## cubic CsSnBr3 (space group Pm-3m), at p = 0.5 GPa
PBE results
electron effective mass: 0.12 m0

## MgSiAs2 (space group Pna21)
PBEsol results
electron effective mass: 0.37 m0